Calculated properties

compound; symmetry; method; mean atomic volume [Å³/atom]
ScAuO3; No. 15; SevenNet-l3i5 (machine-learned potential); 13.4